{"compound": "Hf4C", "space_group": "Pm-3m", "method": "DFT-r2SCAN", "remark": "doubtful", "mean nearest-neighbor separation [Å]": 2.462}
{"compound": "ZrSnSSe3", "space_group": "Cm", "method": "HSE06+D3(BJ)", "V/N [Å³/atom]": 24}
{"compound": "CoNiGa2", "space_group": "P4/mmm, no. 123", "system": "superlattice with 1/1 periodicity", "method": "DFT-PBEsol", "V/N [Å³/atom]": 12}
{"compound": "BaLiAs", "space_group": "Cmcm", "method": "DFT-r2SCAN", "hole effective mass (harmonic mean over directions) [m0]": 0.427}